- CsSrNbSe₄ [P2₁/m]: r2SCAN+rVV10 mean Bader charge on cesium atoms 0.82 e, mean Bader charge on strontium atoms 1.54 e, mean Bader charge on niobium atoms 1.68 e, mean Bader charge on selenium atoms -1.01 e